DFT results

Task: estimate the PBEsol + harmonic transition-state theory on rescaled r2SCAN geometries and vibrations result for Cl_i diffusion in RhSi (space group Pnma) (in its stable configuration Cl displaces Si and occupies its site, along [010], where diffusion is fastest) (remark: not checked against measurements; the small cell strains the saddle, raising its energy; the barrier for three-dimensional diffusion is at rougher settings; one hop wasn't confirmed by a DFT saddle, so a barrier may be higher; most of the impurity would be trapped at vacancies, so a measured diffusivity would be lower).
Answer: log10 of the diffusion coefficient in m²/s at 100 °C -20.6, log10 of the diffusion coefficient in m²/s at 400 °C -14.3, log10 of the diffusion coefficient in m²/s at 800 °C -11.3, activation energy for diffusion from the Arrhenius slope at 400 °C 1.05 eV and log₁₀ of the diffusivity prefactor in m²/s at 400 °C -6.4

Task: estimate the PBEsol + harmonic transition-state theory on rescaled r2SCAN geometries and vibrations result for an extra Ar atom in amorphous TaN (mean over cells, no tunneling) (remark: not checked against measurements; a saddle's energy may be too low, if the glass itself settled; leaves out a cell with no converged saddle; for H in metallic glasses such barriers are mostly above the measured ones; a learned potential made the glass; may be off by several orders of magnitude).
Answer: log10 of the diffusion coefficient in m²/s at 25 °C -96.3, log10 of the diffusion coefficient in m²/s at 100 °C -78.4 and log10 of the diffusion coefficient in m²/s at 400 °C -46.7

Q: What does PBEsol + harmonic transition-state theory on rescaled r2SCAN geometries and vibrations give for one boron atom introduced into the amorphous TiN structure (neglecting quantum-mechanical tunneling, mean for the set of cells) (remark: not checked against measurements; the glass itself settled at a site, which makes this unsure; a most stable site has a host atom moved to another place, and a lower one may have been missed; an unconverged hop may be higher; for H in metallic glasses such barriers are mostly above the measured ones; a learned potential made the glass; may be off by several orders of magnitude)?
A: The log10 of the diffusion coefficient in m²/s at 25 °C is -48.3, the log10 of the diffusion coefficient in m²/s at 100 °C is -40.0 and the log10 of the diffusion coefficient in m²/s at 400 °C is -25.2.

Q: What does r2SCAN + harmonic transition-state theory give for S_i diffusion in WSi2 (space group I4/mmm) (easiest diffusion direction, lying in (001)) (remark: not checked against measurements; most of the impurity would be trapped at vacancies, so a measured diffusivity would be lower)?
A: The log10 of the diffusion coefficient in m²/s at 100 °C is -20.3, the log10 of the diffusion coefficient in m²/s at 400 °C is -14.1, the log10 of the diffusion coefficient in m²/s at 800 °C is -11.2, the activation energy for diffusion from the Arrhenius slope at 400 °C is 1.02 eV and the log₁₀ of the diffusivity prefactor in m²/s at 400 °C is -6.4.

Q: What does r2SCAN+rVV10 + harmonic transition-state theory on rescaled r2SCAN geometries and vibrations give for C_i diffusion in Os (space group P6_3/mmc) (in the direction of most rapid transport, [001]) (remark: the same calculation in r2SCAN missed its lab check on diffusivities)?
A: The log10 of the diffusion coefficient in m²/s at 100 °C is -25.5, the log10 of the diffusion coefficient in m²/s at 400 °C is -16.9, the log10 of the diffusion coefficient in m²/s at 800 °C is -13.0, the activation energy for diffusion from the Arrhenius slope at 400 °C is 1.42 eV and the log₁₀ of the diffusivity prefactor in m²/s at 400 °C is -6.3.

Q: What does PBEsol + harmonic transition-state theory on rescaled r2SCAN geometries and vibrations give for He_i diffusion in RuO2 (space group P4_2/mnm) (in the direction of most rapid transport, [001]) (remark: not checked against measurements; run without spin, though r2SCAN would give the crystal moments; rough, as the barrier is comparable to kT)?
A: The log10 of the diffusion coefficient in m²/s at 100 °C is -7.8, the log10 of the diffusion coefficient in m²/s at 400 °C is -7.4, the log10 of the diffusion coefficient in m²/s at 800 °C is -7.2, the activation energy for diffusion from the Arrhenius slope at 400 °C is 0.07 eV and the log₁₀ of the diffusivity prefactor in m²/s at 400 °C is -6.8.

Task: estimate the RPBE + harmonic transition-state theory on rescaled r2SCAN geometries and vibrations result for He migration by the interstitial mechanism in Ni2Al3 (space group P-3m1) (in the slowest direction, along [001]) (remark: not checked against measurements).
Answer: log10 of the diffusion coefficient in m²/s at 100 °C -56.1, log10 of the diffusion coefficient in m²/s at 400 °C -33.2, log10 of the diffusion coefficient in m²/s at 800 °C -22.6, activation energy for diffusion from the Arrhenius slope at 400 °C 3.80 eV and log₁₀ of the diffusivity prefactor in m²/s at 400 °C -4.7

Task: estimate the RPBE + harmonic transition-state theory on rescaled r2SCAN geometries and vibrations result for C_i diffusion in NbN (space group P-6m2) (C sitting on an N site, N displaced, lowest-diffusivity direction, parallel to [001]) (remark: not checked against measurements; most of the impurity would be trapped at vacancies, so a measured diffusivity would be lower).
Answer: log10 of the diffusion coefficient in m²/s at 100 °C -44.7, log10 of the diffusion coefficient in m²/s at 400 °C -27.9, log10 of the diffusion coefficient in m²/s at 800 °C -20.1, activation energy for diffusion from the Arrhenius slope at 400 °C 2.80 eV and log₁₀ of the diffusivity prefactor in m²/s at 400 °C -7.0

Task: estimate the r2SCAN + harmonic transition-state theory result for C_i diffusion in HfN (space group Fm-3m) (host N pushed off its site and replaced by C in the relaxed initial state) (remark: not checked against measurements; most of the impurity would be trapped at vacancies, so a measured diffusivity would be lower; reaching this path from the most stable site may cost more).
Answer: log10 of the diffusion coefficient in m²/s at 100 °C -40.4, log10 of the diffusion coefficient in m²/s at 400 °C -25.5, log10 of the diffusion coefficient in m²/s at 800 °C -18.6, activation energy for diffusion from the Arrhenius slope at 400 °C 2.46 eV and log₁₀ of the diffusivity prefactor in m²/s at 400 °C -7.1

Task: estimate the PBEsol + harmonic transition-state theory on rescaled r2SCAN geometries and vibrations result for S_i diffusion in Al (space group Fm-3m) (remark: not checked against measurements; the barrier differs much at the rougher settings that chose the path; most of the impurity would be trapped at vacancies, so a measured diffusivity would be lower).
Answer: log10 of the diffusion coefficient in m²/s at 100 °C -11.6, log10 of the diffusion coefficient in m²/s at 400 °C -9.3, log10 of the diffusion coefficient in m²/s at 800 °C -8.2, activation energy for diffusion from the Arrhenius slope at 400 °C 0.39 eV and log₁₀ of the diffusivity prefactor in m²/s at 400 °C -6.3

Q: What does r2SCAN+rVV10 + harmonic transition-state theory on rescaled r2SCAN geometries and vibrations give for Ar migration by the interstitial mechanism in Ni2Si (space group Pnma) (at rest Ar takes a site of Si and pushes that atom out, in the fastest direction, along [010]) (remark: not checked against measurements; the whole cell distorts with the interstitial, so it may depend much on the cell's size; the small cell strains the interstitial, raising its energy; the small cell strains the saddle, raising its energy; one hop wasn't confirmed by a DFT saddle, so a barrier may be higher; a lower path may have been missed; most of the impurity would be trapped at vacancies, so a measured diffusivity would be lower; reaching this path from the most stable site may cost more)?
A: The log10 of the diffusion coefficient in m²/s at 100 °C is -18.4, the log10 of the diffusion coefficient in m²/s at 400 °C is -13.4, the log10 of the diffusion coefficient in m²/s at 800 °C is -11.1, the activation energy for diffusion from the Arrhenius slope at 400 °C is 0.82 eV and the log₁₀ of the diffusivity prefactor in m²/s at 400 °C is -7.3.